Within r2SCAN with HSE06 band edges, Cl at an interstitial site in ordered In0.25Al0.75As (space group P-43m) (ordered phase of the alloy) (remark: a lower state may be missing) is found to have a highest stable charge of 1 e and a lowest stable charge of -1 e.

Within DD-RSH-CAM, substitutional Li on the As site in As2Se3 (space group C2/m) (4i Wyckoff site, 6 Se neighbours, mean distance 2.68 Å) (remark: a further charge may be stable; this method missed its lab check) is found to have a highest stable charge of 0.00 e and a lowest stable charge of -2 e.

Within DD-RSH-CAM, interstitial H in Al8SbAs7 (space group F-43m) (an ordered alloy) (remark: a lower state may be missing; this method missed its lab check) is found to have a highest stable charge of 1 e and a lowest stable charge of -1 e.

Substitutional Nb on the Pb site in Pb2ZrTiO6 (space group R3m) (lattice site of multiplicity 3 and Wyckoff letter a, bonded to 9 O, bond lengths averaging 2.77 Å) was studied in HSE06 (remark: a lower state may be missing), where its highest stable charge equals 3 e.

Ni at an interstitial site in normal spinel MgAl2O4 was studied in HSE06 (remark: a lower state may be missing; a charge may not be stable; the carriers may be the host's own; this method missed its lab check), where its highest stable charge equals 3 e.

Substitutional Bi on the Al site in Al7BN8 (space group Cm) (chemically ordered alloy, 4b site, 4 N neighbors, mean bond length 1.88 Å) was studied in HSE06, where its highest stable charge equals 2 e.

Within r2SCAN with HSE06 band edges, substitutional Bi on the Al site in ordered In0.5Al0.5P (space group P-4m2) is found to have a highest stable charge of 2 e and a lowest stable charge of 0.00 e.

Within DD-RSH-CAM, substitutional vanadium on the Al site in ordered Ga0.75Al0.25P (space group P-43m) (ordered phase of the alloy) (remark: this method missed its lab check) is found to have a highest stable charge of 0.00 e and a lowest stable charge of -1 e.

Br on O's site in tetragonal BaTiO3 (space group P4mm) (on the 1b site with 2 Ti neighbours at a mean 2.05 Å) was studied in DD-RSH-CAM (remark: the perfect host is probably unstable at 0 K; a further charge may be stable; this method missed its lab check), where its highest stable charge equals 1 e and its lowest stable charge equals 0.00 e.